Task: estimate the ensemble Monte Carlo (on r²SCAN's valleys corrected by HSE06) result for InGa2N3 (Cmc21).
Answer: electron ⟨v⟩ over the first 50 nm travelled at F = 300 kV/cm 4.52 10⁷ cm/s and electron drift velocity at 300 kV/cm 2.18 10⁷ cm/s